Calculated properties

Calculations on W incorporated on the Ti sublattice (W_Ti) (site 1 of 5) in Ta3Ti5N4 (space group No. 99) (site fraction 1/20) with WC (remark: doubtful: it includes the strain energy of another functional's geometry) yield a substitution energy of 0.23 eV.